First-principles data

At the G0W0 from HSE06 with spin-orbit coupling level, tetragonal In2SbP [P-4m2] (start: HSE06) shows a G0W0 class margin of 0.48 eV and an E_inv (G0W0, negative for inverted bands) of 0.48 eV.
At the G0W0 from HSE06 with spin-orbit coupling level, CuAu-I ordered InGaAs2 [P-4m2] (start: HSE06) shows a G0W0 class margin of 0.88 eV and an E_inv (G0W0, negative for inverted bands) of 0.88 eV.